formula  space group  theory  result
triclinic AlSb2Se2Cl4  P-1, no. 2  r2SCAN+rVV10  effective mass of electrons at an angle of 10° to [01−1] 1.1 m_0; effective mass of electrons at an angle of 16° to [011] 1.3 m_0; electron mass 9° off the a-axis 2.4 m_0
tetragonal Rb2VI2Cl4  I4/mmm, no. 139  r2SCAN+U+rVV10  electron effective mass in the ab plane 2.6 m_0; electron m* (∥ c) 3.0 m_0
orthorhombic Y2Si(PO4)2(P2O7)  P2_12_12, no. 18  DFT (r2SCAN)  m_e* along b 0.54 m_0; electron effective mass m_e* along the a direction 0.57 m_0; electron m* (∥ c) 0.58 m_0
triclinic CdAlBr4  P-1, no. 2  r2SCAN+rVV10  effective mass of electrons at an angle of 10° to [01−1] 0.48 m_0; effective electron mass at 12° to the a* axis 0.75 m_0; effective mass of electrons at an angle of 13° to [111] 0.90 m_0
monoclinic SrCuSbTe3  P2_1/m, no. 11  r2SCAN+rVV10  m_e* along b 0.13 m_0; effective electron mass at 2° to the a* axis 0.35 m_0; electron effective mass at 2° from the c axis 1.4 m_0
monoclinic Cd2UO5  C2/c, no. 15  DFT (r2SCAN)  electron m* (∥ c) 16 m_0
monoclinic LiUSiO5  C2/c, no. 15  r2SCAN+U  electron m* (∥ c) 1.4 m_0
monoclinic Ba5Bi5O13  C2, no. 5  DFT (r2SCAN)  effective mass of electrons at an angle of 8° to [101] 0.46 m_0; m_e* along b 1.1 m_0; electron mass 21° off the a-axis 4.2 m_0